1. orthorhombic Cs2Se2S (space group Pmn21, #31): r2SCAN meta-GGA modulus of rigidity 7 GPa, Young's modulus 18 GPa
2. rhombohedral Ag2CoIO6 (space group R3, #146): r2SCAN+U modulus of rigidity 22 GPa, Young's modulus 63 GPa
3. hexagonal Hf2GaC (space group P63/mmc, #194): r2SCAN meta-GGA modulus of rigidity 110 GPa, Young's modulus 266 GPa
4. cubic ScZr3CN3 (space group Pm-3m, #221): r2SCAN meta-GGA modulus of rigidity 183 GPa, Young's modulus 441 GPa
5. trigonal Ti9Ge7 (space group P312, #149): DFT (PBEsol) modulus of rigidity 30 GPa, Young's modulus 84 GPa
6. BeV2O4 (space group P21/c): r2SCAN+U modulus of rigidity 108 GPa, Young's modulus 277 GPa
7. Mo3Tc2Si3 (space group I4/m): r2SCAN meta-GGA modulus of rigidity 106 GPa, Young's modulus 281 GPa
8. triclinic Be3GePN5 (space group P1, #1): r2SCAN meta-GGA modulus of rigidity 175 GPa, Young's modulus 416 GPa
9. orthorhombic Fe2Pd6Cu (space group Fmmm, #69): r2SCAN meta-GGA modulus of rigidity 54 GPa, Young's modulus 147 GPa
10. orthorhombic AcHg2 (space group Imma, #74): DFT (PBEsol) modulus of rigidity 19 GPa, Young's modulus 50 GPa
11. tetragonal TlYSe4 (space group I4/mcm, #140): r2SCAN+rVV10 modulus of rigidity 24 GPa, Young's modulus 61 GPa
12. trigonal Re2SiO6 (space group P-31m, #162): r2SCAN meta-GGA modulus of rigidity 213 GPa, Young's modulus 528 GPa